Simulation summary

crystal & symmetry & functional & net magnetic moment μ [μ_B/atom] \\
\hline
monoclinic CaIr$_{2}$Be$_{2}$ & C2/m, no. 12 & r2SCAN meta-GGA & 0.00 \\